Compound  Symmetry  Case  Functional  Remark  Result
ordered Sr₀.₅Ca₀.₅ZrO₃  P4/mmm, No. 123  -  revPBE  -  theoretical minimum direct energy gap 3.686 eV
VTi3Si3Ge  Pm  -  DFT-LDA  -  density of states within about 0.2 eV of the Fermi energy 0.523 states/eV per atom
WMoN2  P-3m1  -  GGA-PBEsol  -  lowest ω_opt(Γ) (< 0 if imaginary) 141.6 1/cm
TiVO₄  Pmn2₁, No. 31  strained +2.25% in shear between [001] and [100]  PET-OMat-S (machine-learned potential)  -  energy relative to the unstrained structure 1.251 meV atom⁻¹; shearing stress 1.038 GPa
Sr₂PbZrO₆  P4/mmm, No. 123  -  MACE-MPA-0 (machine-learned potential)  -  E_form -2.56 eV/atom
Ga2Al2PAs3  P-4m2  +1% biaxial strain in the (001) plane  PET-OMAD-S (machine-learned potential)  -  energy relative to the unstrained structure 1.399 meV atom⁻¹; average in-plane stress (tensile positive) 0.999 GPa
AuZn₃  Pm-3m, No. 221  -  GGA-PBE  without LO-TO splitting  maximum zone-center phonon frequency (no LO-TO splitting) 191 1/cm
YLiOSe  P3m1, No. 156  -  DFT-LDA  -  hole effective mass (harmonic mean over directions) 0.580 m_e
Pt2Mo-type VNi2  Immm  -  GGA-PBE  -  density of states within about 0.2 eV of the Fermi energy 0.847 states/eV per atom; Fermi velocity averaged over the Fermi surface 3.519 10⁵ m/s
TaOTe  Cmmm, No. 65  -  SevenNet-0 (machine-learned potential)  doubtful: it relaxed to a cell whose proportions differ from the given one's by over 8%  E_form -1.27 eV/atom
SnPbSi  Cm  -  GGA-PBEsol  -  density of states within about 0.2 eV of the Fermi energy 0.127 states/eV per atom
CaPbTi2O6  Pmm2  -  GGA-PBE  doubtful  average electron effective mass 1.00 m_e
In₂AlN₃  P3m1, No. 156  biaxially strained by -1% in the (0001) plane  GGA-PBE  doubtful: the gap is so narrow that the bands may be inverted  average electron effective mass 0.07 m_e
tantalum diarsenide  I4/mmm, No. 139  -  GGA-PBE  -  volume per atom 16.9 A^3/atom
Ga₂Al₂GeO₈  Cm, No. 8  +2% uniaxial strain parallel to [001]  GGA-PBEsol  -  volume per atom 10.5 A^3/atom
tantala  Pbam, No. 55  strained +1.2% in shear between [100] and [010]  GGA-PBEsol  -  average electron effective mass 0.69 m_e